* a-GaZnO (Ga:Zn = 1:1), O atom (bonded to 2 Ga and 1 Zn; 2.90 Å from the defect) at an O vacancy holding one H (charge +1; as H on metal; the missing O was bonded to 2 Ga and 1 Zn; nearest metals Zn at 1.9 Å, Ga at 2.0 Å, Ga at 3.1 Å, Zn at 3.3 Å and Zn at 3.5 Å): DFT (r2SCAN) (remark: not checked against measurements; a learned potential made the glass; without the cell's charged background, about 0.2 eV higher per unit of positive charge; with the core hole its sign may differ) O 1s binding energy shift in the initial-state approximation, relative to the O mean in the pristine film 0.22 eV, initial-state oxygen 1s core-electron binding energy minus that of the same atom without the defect -0.08 eV
* a-InZnO (In:Zn = 5:1), O atom (bonded to 3 In and 1 Zn; 3.15 Å from the defect) at an O vacancy with one H 2.1 Å away (charge -1; as H on metal; the missing O was bonded to 3 In; the metals nearest to the vacant site are In at 1.7 Å, In at 1.8 Å, In at 2.2 Å, In at 3.6 Å and In at 3.9 Å): DFT (r2SCAN) (remark: not checked against measurements; a learned potential made the glass; the structure isn't a minimum in HSE06; metals trap two of the electrons, and in HSE06 such forms are almost never as stable as charge +1; without the cell's charged background, about 0.2 eV higher per unit of positive charge; with the core hole its sign may differ) O 1s binding energy shift in the initial-state approximation, relative to the O mean in the pristine film 0.42 eV, initial-state oxygen 1s core-electron binding energy minus that of the same atom without the defect -0.03 eV